First-principles data

compound  symmetry  theory  energy of formation [eV/atom]
titanium orthosilicate  R-3m, No. 166  MACE-MPA-0 (machine-learned potential)  -2.99
C₂Lu₂Mg  P-3m1, No. 164  DFT-PBE  -0.04